| formula | symmetry | system | theory | calculated widest band gap in the vicinity of the Fermi level [eV] | calculated electronic gap between occupied and empty levels [eV] | expt. |
|---|---|---|---|---|---|---|
| ordered MoS$_{0.75}$Se$_{0.75}$Te$_{0.5}$ | P3m1 | neutral Se-on-S antisite (site 1 of 3), 36-atom host supercell | HSE06@PBE | 0.642 | 0.642 | - |
| 6H-ZnS | P6$_{3}$mc | - | DFT-r2SCAN | 2.746 | 2.746 | band gap 3.84 eV (6H) |